* C22H32NiO4P2S4 (#2): r²SCAN+rVV10 average atomic basin volume of nickel from Bader analysis 13.1 Å3, average atomic basin volume of hydrogen from Bader analysis 6.7 Å3, average atomic basin volume of carbon from Bader analysis 10.0 Å3, average atomic basin volume of phosphorus from Bader analysis 6.7 Å3, average atomic basin volume of oxygen from Bader analysis 13.9 Å3, average atomic basin volume of sulfur from Bader analysis 30.4 Å3